Calculated properties

1. diamond-cubic Ge [Fd-3m], P on Ge's site next to interstitial F, at the measured lattice, charge 0, atom: Ge with 1 F at 2.06 Å, 3 Ge at 2.46 Å and 1 P at 2.62 Å, 2.1 Å from the defect: r2SCAN ΔSCF (remark: such values missed their lab check; one k-point can split like atoms by about 0.3 eV) Ge 2p XPS chemical shift relative to the defect-free host 0.26 eV, Ge 2p BE shift due to initial-state effects, relative to the perfect lattice 0.10 eV, final-state contribution to the Ge 2p core-level shift relative to the perfect crystal 0.16 eV